First-principles data

[HSE06] Al4Cu2Ir (#65): compression modulus = 143 GPa
[MACE-MPA-0 (machine-learned potential)] In5AlP3Sb3 (P3m1): compression modulus = 51 GPa
[EAM (force field)] PtNi5Fe4 (#38): compression modulus = 158 GPa
[vdW-DF2] NaTlHg2Sb2 (P-3m1): compression modulus = 19 GPa
[optB88-vdW] Zn3CdSe4 (#121): compression modulus = 56 GPa
[r2SCAN] Pt16BiSb (C2/m): compression modulus = 232 GPa
[Stillinger-Weber (force field)] Hg3Cd5Se6Te2 (#160): compression modulus = 49 GPa
[MACE-MPA-0 (machine-learned potential)] IrRh2CoAl4 (R-3m): compression modulus = 209 GPa
[MACE-MPA-0 (machine-learned potential)] ZnPt3Sc4 (#123): compression modulus = 112 GPa
[HSE06] Ta7Ge (#200): compression modulus = 201 GPa
[PBEsol] Ag4HfSc3 (#139), ordered, space group I4/mmm, 50% unlike pairs: compression modulus = 100 GPa
[MACE-MPA-0 (machine-learned potential)] CrZn (P4/nmm): compression modulus = 77 GPa